DFT results

Within transition-state theory on r²SCAN+rVV10, the reaction Ru(tmm)(CO)3 → Ru(tmm)(CO)2* + CO (Ru(tmm)(CO)3 = tricarbonyl(trimethylenemethane)ruthenium) at a full inhibitor layer of butyltrihydroxysilane (bound by Si(nBu)(OH)3 + H* → SiC4H11O2* + H2O; 2.8 per nm²) on a-SiO₂ with a surface OH coverage of 4.1 per nm² (cell footprint 1.45 nm², gas pressure set to 10 Pa) (remark: not checked against measurements; from a constrained structure, not a true saddle; one patch of a glass that a learned potential made; the slab has a lower form; with estimated vibrations) is found to have a log10 of the first-order pre-exponential factor for reaction of the adsorbed species in s⁻¹ at 250 °C of 11.9 and a common logarithm of the forward reaction rate coefficient (per second, from the adsorbed state) at 250 °C of -18.9.

Within transition-state theory on r²SCAN+rVV10, the reaction [C2H3O2]* + Hf(NEtMe)4 → NEtMe* + [C2H3O2]Hf(NEtMe)3* (Hf(NEtMe)4 = tetrakis(ethylmethylamido)hafnium) at a full inhibitor layer of acetic acid (bound by AcOH → C2H3O2* + ½ H2; 7.6 per nm²), less one molecule per cell, on clean Ru(0001) surface (cell footprint 1.57 nm², gas pressure set to 10 Pa) (remark: not checked against measurements; from a constrained structure, not a true saddle; with estimated vibrations) is found to have a log10 of the first-order pre-exponential factor for reaction of the adsorbed species in s⁻¹ at 250 °C of 9.7 and a common logarithm of the forward reaction rate coefficient (per second, from the adsorbed state) at 250 °C of -15.8.